Simulation summary

rocksalt aluminum nitride, -3% biaxial strain parallel to (110), zero out-of-plane strain
functional: PBEsol+D3
strain energy: 35.70 meV per atom
mean in-plane stress σ∥ (positive = tensile): -24.92 GPa